Computed values

formula, symmetry, case, theory, remark, result
amorphous Ga-Zn oxide (Ga:Zn = 2:1), -, "O atom (bonded to 2 Ga and 1 Zn at 1.83 to 1.95 Å) (the 3rd highest in coupling of 4 such), defect-free, quenched sample 6", LAK on r2SCAN geometries, such values missed their lab check; a learned potential made the glass, quadrupole coupling C_Q of ¹⁷O 4.91 MHz
H/Si(100)-(2×1) with H-Si-Si-H dimers, -, "etch step (*Si)SiBr3 → *SiBr + SiBr2(g) (SiBr2 leaving; once the site has reacted with 2 HBr), computational cell spanning 1.18 nm² in the surface plane", RPBE//r2SCAN+rVV10, r2SCAN+rVV10 missed its lab check on barriers; may include the relief of strain in an etched pit; the saddle may be that of another motion, reverse barrier (from the adsorbed products) 0.57 eV
amorphous InGaZnO_x (In/Ga/Zn molar ratio 1/4/1), -, "Ga atom (with a share of the trapped electrons; neighbours O at 1.86, 1.93 and 2.08 Å; nearest metal Ga at 2.42 Å; 3.12 Å from the defect) at an O vacancy holding one H (charge -1; as H on metal; the missing O was bonded to 2 Ga; nearest metals Ga at 1.9 Å, Ga at 2.3 Å, Zn at 2.6 Å, Ga at 2.9 Å and Zn at 3.0 Å)", r2SCAN, "a learned potential made the glass; metals trap two of the electrons, and in HSE06 such forms are almost never as stable as charge +1", gain of s electrons in the atom's sphere (relative to the same atom without the defect) 0.12
2H-MoS2, -, "C–P defect pair (CS–PS), 2H polytype, at the measured lattice, charge -1, atom: C with 3 Mo at 2.01 Å and 1 P at 2.10 Å, part of the defect", HSE06 ΔSCF on r2SCAN geometries, such values missed their lab check, core-level C 1s binding-energy shift (relative to C on S's site at charge -2) 1.91 eV
a Ga dangling bond (backed by three N) near the interface of SiO2 on the polar faces of GaN, -, "0.7 Å into the GaN from interface 1, the Ga face, (0001), of GaN against SiO2, total charge 0, reaction: Ga-Cl + H2O → Ga-OH + HCl", r2SCAN+rVV10, one path at one site in one model; not checked against measurements, forward barrier 2.03 eV; reverse barrier 0.40 eV; reaction energy (final less initial state) 1.62 eV
macedonite (PbTiO3), -, Sc on the Ti site (ScTi), r2SCAN, -, unpaired electrons (charge 0) 1; unpaired electrons (charge -1) 0.0
reaction Cu(P(CH3)3)(acac)* → Cu(P(CH3)3)* + acac* on Al-terminated θ-CuAl2(001) precovered with 10.9 Al per nm², -, "1.83 nm² cell, acac: acetylacetonate", harmonic transition-state theory on RPBE//rev-vdW-DF2, the saddle has no imaginary mode on a rigid slab; an earlier saddle may be higher, log10 of the reaction probability per collision from the gas (300 °C) -0.1
the reaction CHCHCHCCHCH* → CHCHCCHCHC* + H* on Rh(100), -, -, optB88-vdW//rev-vdW-DF2, not checked against measurements, reaction energy (each species adsorbed separately) -0.05 eV
alpha-Al2O3, -, "Hf–Si defect pair (HfAl–SiAl), most stable geometry for each charge state", DD-r2SCAN, not checked against measurements, "lowest principal value of the elastic dipole (positive if it expands the crystal) (charge -2, Fermi level at the valence band top) 16.6 eV; middle principal value of the elastic dipole (positive if it expands the crystal) (charge -2, Fermi level at the valence band top) 60.0 eV; highest principal value of the elastic dipole (positive if it expands the crystal) (charge -2, Fermi level at the valence band top) 60.0 eV"
m-HfO2, -, "In–N defect pair (InHf–NO), charge +3, spin 1/2, on the O site with 3 Hf at a mean 2.08 Å, about C1 symmetry, nucleus: Hf with 7 O at 2.03 to 2.31 Å, 3.1 Å from the atom with the most spin", r2SCAN on HSE06 geometries, -, net spin on the atom (in its Voronoi cell) 0.010 electrons
organosilicate glass (SiCOH) with CH3/Si = 1/3 (Si30C10O55H30 model), -, "reaction Si-CH3 + HBr → Si-Br + CH4 of one molecule with one Si-CH3 bond, one site picked for a low-lying product, d(Si–C) = 1.84 Å, attacked Si bound to 3 O + 1 C, leaving C to 3 H + 1 Si, ∠Si–C–X = 111°, 111°, 111°", r2SCAN+rVV10, the glass is a bond-switching model, "zero-point correction to the energy of the molecule beside the bond before it reacts (relative to the free gas and the empty glass) 0.04 eV; zero-point correction to the transition-state energy (relative to the free gas and the empty glass) 0.09 eV; zero-point correction to the reaction energy (from the free gas and the empty glass, with the by-product removed to the gas) 0.08 eV"
hexagonal La2O3, -, "Y–Y defect pair (YLa–YLa), charge -1, spin 1/2, about C1 symmetry, nucleus: Y with 7 O at 2.22 to 2.95 Å, part of the defect, 5.26 Å from the atom with the most spin", DD-PBE0 on HSE06 geometries, the defect's images may have set the spin's place; the isotropic part lacks core polarization, isotropic ⁸⁹Y hyperfine coupling a 1.85 MHz; axial ⁸⁹Y hyperfine coupling b (A∥ = a + 2b) -0.60 MHz
nitrogen-vacancy–fluorine complex near the interface of Si3N4-capped polar GaN, -, "6.0 Å inside GaN from interface 2, Si3N4/GaN on the (000-1) N face", HISS, one site in one model; a metastable level in HSE06; the same calculation in HSE06 missed its lab check, transition level above valence band of GaN (+2/+1) 3.35 eV; transition level above valence band of GaN (+1/0) 2.77 eV
HF2⁻-induced splitting of Ti(OH)3-OTi(OH)3 (TiO2 model cluster) at its Ti–O bond under aqueous conditions, -, "explicit solvation by 2 further H2O, 1 mol dm⁻³ etchant, mechanism in which the metal first coordinates the new ligand", PBE0-D3(BJ)/SMD//B3LYP-D4, "this method missed its lab check; includes the metal's uptake of water; the metal may hold too few waters; forms with a further bridge, which can be much lower, were left out", Gibbs energy of the product complex relative to the separated reactants (25 °C) -10.7 kJ/mol
dissociation of adsorbed PF3 into adsorbed PF2 and F on Ni/Si-terminated NiSi(010) (b < a < c setting), -, -, RPBE//rev-vdW-DF2, -, activation barrier from the adsorbed reactant 0.63 eV; energy of the transition state relative to the gas-phase reactant 0.14 eV
"CoSi2(111) with an Si-Co-Si surface trilayer, originally bare, with an adsorbed Cl density of 8.2 atoms nm⁻²", -, "reaction Cl(g) → Cl(surface), simulation cell with a 1.10 nm² cross-section parallel to the surface", rev-vdW-DF2//r2SCAN+rVV10, not checked against measurements, mean reaction energy (from zero up to this coverage) -3.50 eV
reaction of WO(NH2)F3 with NH3 to form WO(NH2)2F2 and HF in the gas phase, -, -, CCSD(T)//ωB97X-D3(BJ), the same calculation in ωB97M-V missed its lab check on transition metals' reaction enthalpies, reaction enthalpy at 298 K 30.1 kJ/mol
amorphous In2O3 (a-In2O3), -, "In atom (bonded to 6 O; 3.84 Å from the defect) at interstitial H (charge -1; as a hydroxyl; nearest metals In at 2.6 Å, In at 2.7 Å, In at 2.8 Å, In at 3.5 Å and In at 3.6 Å)", LAK on r2SCAN geometries, "such values missed their lab check, which had only other elements; a learned potential made the glass; the structure isn't a minimum in HSE06; it may ionize in a larger cell; metals trap two of the electrons, and in HSE06 such forms are almost never as stable as charge +1; includes a lasting rearrangement of the glass", quadrupole coupling C_Q of ¹¹⁵In -145 MHz
single Cr atom adsorbed at the B step edge (triangular microfacet) of Cu(111), -, -, transition-state theory on PBEsol with r2SCAN+rVV10's prefactor, the same calculation in r2SCAN+rVV10 missed its lab check on barriers, rate per path of descending the step by a hop (25 °C) 260 s⁻¹; rate per path of descending the step by a hop (100 °C) 24000 s⁻¹; rate per path of descending the step by a hop (250 °C) 4.3e+06 s⁻¹; rate per path of descending the step by a hop (400 °C) 7.7e+07 s⁻¹
amorphous In-Ga-Zn oxide (In:Ga:Zn = 2:1:3), -, "O atom (bonded to 2 In and 2 Zn at 1.94 to 2.28 Å), defect-free, quenched sample 4", r2SCAN with semicore states, such values missed their lab check; a learned potential made the glass, quadrupole coupling C_Q of ¹⁷O 2.30 MHz
GaSb (F-43m) with Ge on 1.56% of the Sb sites (2.7×10²⁰ cm⁻³), -, "periodic array of neutral dopants, at the undoped r2SCAN+rVV10 lattice, no spin-orbit coupling", LAK on r2SCAN geometries, not checked against measurements, shift of the valence band edge on doping (aligned at the host's cores) 0.034 eV; spectral weight kept by the valence band edge 99 %; share of the valence band edge on Ge 1.3 %; shift of the conduction band edge on doping (aligned at the host's cores) 0.012 eV; spectral weight kept by the conduction band edge 100 %; share of the conduction band edge on Ge 0.8 %
N2/GaN(0001) with OH and H2O on the top-layer Ga atoms in a 3:1 ratio, -, 0.95 intact molecules per nm², r2SCAN+rVV10, "the slab has an unscreened polarization field; the surface is metastable, as it has a lower form", net Bader charge on the adsorbate 0.00 e; vacuum level shift on adsorption -0.01 eV
"hydroxylated α-cristobalite SiO2(101) (single silanols, 4.9 OH/nm²)", -, "band of the torsion of OH bonded to Si (the lower in wavenumber of 2 such; one mode per cell) at the reacting site after the step O-SiMe3* + SiH2(NEt2)2 → O-SiH2(NEt2)* + SiMe3(NEt2) (earlier: SiMe3(NMe2) binds at O-H and loses NMe2 as HNMe2), cell covering 1.6 square nanometres", rev-vdW-DF2, such values missed their lab check in r2SCAN+rVV10; the product may have lower forms, harmonic wavenumber 871 cm-1
wurtzite AlN, #186, "Y–Zr defect pair (YAl–ZrAl), charge 0, spin 1/2, about Cs symmetry, nucleus: N with 2 Al at 1.82 Å, 1 Zr at 2.14 Å and 1 Y at 2.17 Å, 2.14 Å from the atom with the most spin", r2SCAN on HSE06 geometries, in a test radical the isotropic part was over 25% off the all-electron value, isotropic ¹⁴N hyperfine coupling a 0.07 MHz; axial ¹⁴N hyperfine coupling b (A∥ = a + 2b) 2.25 MHz